DFT results

perovskite CaRhO3 in Pnma; DFT-r2SCAN; total magnetic moment per atom: 0.20 μ_B/atom
trigonal Ba2InRuO6 in P-3m1; DFT-r2SCAN (remark: the magnetic order is undecided); total magnetic moment per atom: 0.00 μ_B/atom